DFT results

formula & symmetry & functional & mean bond length at the Ge site for 4-fold coordination [Å] & mean bond length at the C site for 4-fold coordination [Å] \\
\hline
C1 Ge5 Si5 Sn1 & Cm, No. 8 & PBEsol & 2.420 & 2.105 \\